Calculated properties

- non-crystalline InGaZnO4, Zn atom (bonded to 4 O; 3.76 Å from the defect) at an O vacancy holding one H (charge +1; as H on metal; the missing O was bonded to 3 In and 1 Zn; nearest metals Zn at 1.8 Å, In at 2.1 Å, In at 2.4 Å, In at 2.5 Å and Ga at 3.6 Å): DFT-r2SCAN (remark: such values missed their lab check; a learned potential made the glass) ⁶⁷Zn C_Q 18.2 MHz, quadrupolar asymmetry parameter ηQ 0.30